First-principles data

crystal	space group	system	theory	remark	result
Li3Ba3SbBi2	P-62m, No. 189	-	DFT (r2SCAN)	-	G_H 16.21 GPa; Hill Young's modulus E_H 40.90 GPa; elastic constant C11 40.09 GPa; elastic constant C12 19.53 GPa; elastic constant C13 20.45 GPa; elastic constant C33 61.32 GPa
RbLuO2	P63/mmc	(11-20) surface, 5.1 Å film	vdW-DF-C09	-	E_vac − E_CBM 0.97 eV
Pd3Ag8	C2/m, No. 12	-	DFT (r2SCAN)	-	calculated energy gap 0.00 eV
Cu4Bi4Hf2O8Se3S	Amm2, No. 38	-	DFT (r2SCAN)	doubtful: the cell and its end members may not have kept one structure	ΔE_mix vs. I4/mmm Cu2Bi2HfO4Se2 and I4/mmm Cu2Bi2HfO4S2 1.199 meV/atom
SrSc2O4	Fd-3m, No. 227	Cd replacing Sc, 1 out of 8	optB88-vdW	doubtful: it includes the strain energy of another functional's geometry	substitution energy E_sub 7.98 eV
Sn2NiF6	P-3, No. 147	(10-10) surface, t_film = 10.1 Å	HSE03	-	total magnetic moment per atom 0.22 μB/atom
AgIn4	I4/mmm, No. 139	(110) surface, t_film = 9.3 Å	WC	-	γ_surf 0.55 J/m2
TlCu2TaS4	Pm, No. 6	Sb replacing Ta, 1 out of 4	hybrid DFT (HSE06)	-	calculated maximum bandgap in the neighbourhood of the Fermi energy 2.185 eV; calculated occupied-unoccupied gap 2.185 eV
La3In4Ge	I4/mcm, No. 140	neutral Ge vacancy, pure-element reservoirs, 32-atom supercell	r²SCAN+SOC	doubtful: it includes the strain energy of another functional's geometry	formation enthalpy 0.95 eV
α-PbO2	Pbcn, No. 60	Sc replacing Pb, 1 out of 8	rVV10	doubtful: it includes the strain energy of another functional's geometry	substitution energy E_sub -5.26 eV
PdCuSn	I4/mmm	(001) surface, 13.5 Å film	DFT (r2SCAN)	-	γ_surf 0.82 J/m2
BaSr3V2O8	Amm2, No. 38	-	PET-OMat-S (machine-learned potential)	-	bulk modulus B 108 GPa
PdNi2Ge2	Pm	(010) surface, 5.5 Å film	DFT (r2SCAN)	-	vacuum work function 4.77 eV
Ta4AlB10	P6/mmm, No. 191	Ti replacing Ta (site 1 of 2), 6.25% Ti-doped	hybrid DFT (HSE06)	-	average DOS within approximately ±0.4 eV of the Fermi level 0.210 states/eV per atom
Mg2PdBi	P4/mmm, No. 123	(110) surface, t_film = 4.6 Å	MS-PBEl	-	calculated energy gap 0.00 eV
Ba6PtNi	P-31c, No. 163	-	DFT (r2SCAN)	-	average DOS within approximately ±0.4 eV of the Fermi level 0.833 states/eV per atom
In2AlP2Sb	Cm, No. 8	Ge replacing Sb, 1 out of 5	optB88-vdW	-	calculated maximum bandgap in the neighbourhood of the Fermi energy 0.462 eV; calculated occupied-unoccupied gap 0.000 eV
Pd3S	Cmcm, No. 63	Bi replacing Pd (9-fold site), 1 out of 24	WC	-	average DOS within approximately ±0.4 eV of the Fermi level 0.550 states/eV per atom
Pd2CuAl3	P-3m1, No. 164	(11-20) surface, t_film = 8.5 Å	hybrid DFT (HSE06)	-	average DOS within approximately ±0.2 eV of the Fermi level 0.267 states/eV per atom
SrCaSi2N2	P21/m	-	DFT (r2SCAN)	-	average DOS within approximately ±0.4 eV of the Fermi level 0.107 states/eV per atom
Mg2CuAs2O8	P-1, No. 2	(001) surface, t_film = 18.6 Å	DFT (r2SCAN)	-	E_vac − E_CBM 5.73 eV
Ga8PAs4Sb3	R3m, No. 160	neutral P antisite on the Sb site (site 1 of 3), supercell of 48 atoms	hybrid DFT (HSE06)	-	calculated occupied-unoccupied gap 0.088 eV
Co3AgCu2	Pm, No. 6	-	DFT-PBEsol	-	bulk modulus B 177 GPa
SrMg5Te6	C2/m, No. 12	-	DFT-PBEsol	-	volume 27.5 A^3/atom
Au3Cu2	I4/mmm, No. 139	-	MACE-MPA-0 (machine-learned potential)	without LO-TO splitting	ω_max(Γ) 181 cm-1
Pt2Cu3Al2	R3m, No. 160	(11-20) surface, t_film = 4.1 Å	DFT-PBEsol	-	γ_surf 1.80 J/m2
MgPt5Pd2	I4/mmm, No. 139	(100) surface, t_film = 9.7 Å	HSE12	doubtful: the k-mesh, or the interpolation on it, may be too coarse	average DOS within approximately ±0.2 eV of the Fermi level 0.581 states/eV per atom
Rb2VCl5Br	I4mm, No. 107	-	r²SCAN+D3(BJ)	doubtful: the run may have ended in a false, metastable or unconverged electronic or spin state	average DOS within approximately ±0.4 eV of the Fermi level 0.327 states/eV per atom; maximum site-projected spin moment 1.061 Bohr magnetons
ZrTi5C6	C2/m, No. 12	neutral Ti vacancy (site 2 of 3), supercell of 36 atoms	optB88-vdW	-	average DOS within approximately ±0.4 eV of the Fermi level 0.259 states/eV per atom
VSnS2Se2	Cm, No. 8	I replacing Se (next to 1 Sn and 2 V), 1 out of 12	r²SCAN+D3(BJ)	-	average DOS within approximately ±0.4 eV of the Fermi level 0.314 states/eV per atom; spin polarization near E_F 72.20 %; net magnetic moment of the simulation cell (spin only) 6.927 Bohr magnetons; maximum site-projected spin moment 1.497 Bohr magnetons
Zr6NO2	Pnnm	neutral O vacancy, 36-atom cell	r²SCAN+D3(BJ)-ATM	-	average DOS within approximately ±0.4 eV of the Fermi level 0.542 states/eV per atom
Sc2HfPd3Ge3	Amm2, No. 38	-	DFT (r2SCAN)	-	average DOS within approximately ±0.2 eV of the Fermi level 0.565 states/eV per atom